[rev-vdW-DF2] an adlayer of SiH3 on Ru(10-11), 0.93 nm² cell (remark: at best metastable in rev-vdW-DF2): work function at a coverage of 1.1 per nm² = 4.97 eV, adsorbate Bader charge, averaged over the adlayer, at 1.1 adsorbates/nm² = 0.16 e, work function at a coverage of 2.2 per nm² = 4.78 eV, adsorbate Bader charge, averaged over the adlayer, at 2.2 adsorbates/nm² = 0.14 e, work function at a coverage of 3.2 per nm² = 4.58 eV, adsorbate Bader charge, averaged over the adlayer, at 3.2 adsorbates/nm² = 0.15 e
[rev-vdW-DF2] H adlayer on the Mo(321) surface, cell cross-section 1.11 nm^2: work function at a coverage of 0.9 per nm² = 4.55 eV, adsorbate Bader charge, averaged over the adlayer, at 0.9 adsorbates/nm² = -0.46 e, work function at a coverage of 2.7 per nm² = 4.64 eV, adsorbate Bader charge, averaged over the adlayer, at 2.7 adsorbates/nm² = -0.46 e, work function at a coverage of 5.4 per nm² = 4.88 eV, adsorbate Bader charge, averaged over the adlayer, at 5.4 adsorbates/nm² = -0.44 e